Simulation summary

## CuS₂Y in Pnma, No. 62
r²SCAN results
enthalpy of formation: -1.61 eV per atom